First-principles data

With HSE06-D3(BJ) on r2SCAN+rVV10 geometries, we obtain for an AA-stacked parallel bilayer of GaS (AbbA AbbA) (compressive normal stress of 8 GPa across the layers, letters run bottom to top, capital letters denote anions) (remark: not checked against measurements; sensitive to the layer spacing, which this method didn't relax) an energy (enthalpy) relative to AbbA BccB stacking of 420.69 meV per unit cell.